Simulation summary

| Crystal | Space group | System | Functional | Remark | E_form [eV] |
|---|---|---|---|---|---|
| trigonal Mg3Y3PdAuCu | P3 | neutral native Au interstitial, 27-site supercell, all Δμ = 0 relative to the elemental phases | r2SCAN+SOC | doubtful: it includes the strain energy of another functional's geometry | 0.0 |
| monoclinic GeSi13 | C2 | neutral Si vacancy (site 5 of 7), in the germanium-rich limit, using a cell of 56 atoms | PBEsol | doubtful | 3.5 |
| Ta2Al | I41/amd | neutral Ta vacancy (next to 4 Al and 8 Ta), 24-atom cell, Al-rich | PBEsol | - | 2.5 |
| tetragonal Ta2VW3 | P4/mmm | neutral vanadium on the Ta site, 24-site supercell, all Δμ = 0 relative to the elemental phases | PBEsol | - | 0.2 |
| Ru2PtNiAl4 | R-3m | neutral Ni-on-Al antisite (next to 6 Al, 1 Ni, 3 Pt and 4 Ru), 32-atom cell, from the pure elements | r2SCAN | - | 1.6 |
| tetragonal BeAgVO4 | I-4 | neutral Be on the Ag site, 35-site supercell, all Δμ = 0 relative to the elemental phases | HSE06 | doubtful: it includes the strain energy of another functional's geometry | -0.3 |
| orthorhombic In7GaP2As6 | Pmm2 | neutral Ga on the As site (site 2 of 4), 32-site supercell, all Δμ = 0 relative to the elemental phases | PET-OMat-S (machine-learned potential) | - | 1.7 |
| rhombohedral Ir3NiB3 | R-3 | neutral Ni on the Ir site, 28-site supercell, all Δμ = 0 relative to the elemental phases | r2SCAN | - | 0.1 |
| tetragonal Cu2BiInSe4 | I-42m | neutral Se on the Bi site, 32-site supercell, all Δμ = 0 relative to the elemental phases | r2SCAN | - | 1.6 |
| SrPdSb | I41md | neutral Sb vacancy, 30-atom cell, from the pure elements | r2SCAN+SOC | doubtful: it includes the strain energy of another functional's geometry | 2.9 |
| tetragonal Ba4RhO6 | I4/mmm | neutral O vacancy (next to 1 Rh), 33-site supercell, all Δμ = 0 relative to the elemental phases | MACE-MPA-0 (machine-learned potential) | - | 2.8 |
| rhombohedral Cd3Sn3WO12 | R3 | neutral Cd vacancy, 38-site supercell, all Δμ = 0 relative to the elemental phases | r2SCAN | - | 5.6 |
| CsTlO2 | R-3m | neutral Cs vacancy, 28-atom cell, from the pure elements | r2SCAN | - | 2.8 |
| tetragonal MnPdAl2 | P4/mmm | neutral Mn on the Pd site, 32-site supercell, all Δμ = 0 relative to the elemental phases | AM05 | doubtful: it includes the strain energy of another functional's geometry | 1.8 |
| rhombohedral La8As3PS4 | R-3m | neutral native As interstitial, 32-site supercell, all Δμ = 0 relative to the elemental phases | PBEsol | doubtful: a label or description may not fit the structure that was computed | 1.8 |
| tetragonal CsSrF3 | P4/mbm | neutral F vacancy (2-fold site), 30-site supercell, all Δμ = 0 relative to the elemental phases | r2SCAN | - | 6.5 |
| monoclinic Ge5Si2C9 | Pm | neutral C vacancy (site 8 of 9), 32-site supercell, all Δμ = 0 relative to the elemental phases | LDA | doubtful: it includes the strain energy of another functional's geometry | 0.1 |
| tetragonal HfTaNbC3 | P4mm | neutral Hf vacancy (site 1 of 2), 48-site supercell, all Δμ = 0 relative to the elemental phases | r2SCAN | - | 7.0 |
| rhombohedral La2YLuO6 | R3 | neutral Y on the La site (site 1 of 2), 30-site supercell, all Δμ = 0 relative to the elemental phases | r2SCAN | - | -0.4 |
| Fe5Co6Ga | Immm | neutral Fe-on-Co antisite (next to 6 Co, 6 Fe and 2 Ga), 24-atom cell, from the pure elements | r2SCAN | - | 0.5 |
| CsLaIn2Br6 | R3 | neutral Cs interstitial, 30-atom cell, from the pure elements | r2SCAN | - | -0.8 |
| monoclinic Fe5Co3B8 | Pm | neutral Co vacancy (site 2 of 3), 32-site supercell, all Δμ = 0 relative to the elemental phases | PBEsol | - | 1.8 |
| PtTa2Se6 | - | neutral Ta vacancy in a sheet, 27-atom cell, from the pure elements | r2SCAN | - | 5.4 |
| trigonal LaAg3Sb2 | P-3m1 | neutral La on the Ag site (6-fold site), 36-site supercell, all Δμ = 0 relative to the elemental phases | MS0 | doubtful: it includes the strain energy of another functional's geometry | -1.2 |